At the r2SCAN+rVV10 level, a single Al adatom on β-Si3N4(10-10) with 4.5 NH2 and 4.5 NH per nm² (unreacted with the surface) (remark: this method missed its lab check; may include a change of the surface itself) shows a binding energy against the free atom (positive if bound) of 1.29 eV.